DFT results

1. K2MgH4 in I4/mmm, carriers: holes: PBEsol, with HSE06's band energies holes' density-of-states mass on HSE06's bands 3.21 mₑ
2. NaH in P63/mmc, carriers: holes: PBEsol, with HSE06's band energies holes' density-of-states mass on HSE06's bands 1.73 mₑ